DFT results

With r2SCAN+U, we obtain for CaZn<sub>3</sub>Ti<sub>4</sub>O<sub>12</sub> in Im-3 a lattice thermal conductivity along the a axis at 300 K from the Boltzmann transport equation with r2SCAN+U of 3.60 W m-1 K-1, a lattice thermal conductivity along the b axis at 300 K (BTE, r2SCAN+U) of 3.60 W m-1 K-1, a phonon thermal conductivity in the c direction at 300 K from the BTE with r2SCAN+U force constants of 3.60 W m-1 K-1, a maximum directional κ<sub>L</sub> at 300 K from the r2SCAN+U phonon Boltzmann transport equation of 3.60 W m-1 K-1, a MFP above which phonons contribute half of κ<sub>L</sub> at 300 K from the Boltzmann transport equation with r²SCAN+U of 2.3 nm and a Γ<sub>4ph</sub>/Γ<sub>total</sub> of heat-carrying phonons at 300 K (r2SCAN+U, BTE) of 11.1 %.